crystal & symmetry & system & theory & remark & result \\
\hline
4H-SiC & - & aluminum incorporated on the silicon sublattice complexed with beryllium incorporated on the silicon sublattice, 4H polytype, charge 0, spin 1/2, on the hexagonal site of Si and the quasi-cubic site of Si, about Cs symmetry, nucleus: Si with 4 C at 1.87 to 1.91 Å, 1.87 Å from the atom with the most spin, mean of 2 alike & DD-PBE0 on HSE06 geometries & the ground state is unsure; may be spin-contaminated & ∫(ρ↑ − ρ↓) dV over the atom's Voronoi cell 0.002 electrons \\
c-Si & - & gallium on a lattice site complexed with sulfur on a lattice site, charge 0, spin 1/2, about C3v symmetry, nucleus: Si with 4 Si at 2.35 to 2.37 Å, 3.78 Å from the atom with the most spin, mean of 6 alike & hybrid DFT (HSE06) & probably depends on the cell's size & ∫(ρ↑ − ρ↓) dV over the atom's Voronoi cell 0.014 electrons; integrated s spin density inside the atomic PAW sphere 0.002 electrons; p-orbital spin population in the atom's PAW sphere 0.002 electrons; d contribution to the site's PAW-sphere spin magnetisation 0.001 electrons \\
HfZrO4 & Pc & C on O's site next to Si on Hf's site, polar orthorhombic phase, Hf and Zr in alternate (001) planes, charge -1, spin 1/2, on the O site with 2 Hf and 2 Zr at a mean 2.19 Å, about C1 symmetry, nucleus: Si with 3 O at 1.67 to 1.74 Å and 1 C at 1.87 Å, part of the defect, 1.87 Å from the atom with the most spin & DD-PBE0 on HSE06 geometries & this charge is never the stable one & ∫(ρ↑ − ρ↓) dV over the atom's Voronoi cell 0.001 electrons \\
α-Al$_2$O$_3$ & R-3c & yttrium incorporated on the aluminum sublattice complexed with zinc incorporated on the aluminum sublattice, charge +2, spin 3/2, about C1 symmetry, nucleus: Y with 8 O at 2.07 to 3.02 Å, part of the defect, 3.04 Å from the atom with the most spin & PBEsol on HSE06 geometries & the ground state is unsure & ∫(ρ↑ − ρ↓) dV over the atom's Voronoi cell 0.017 electrons \\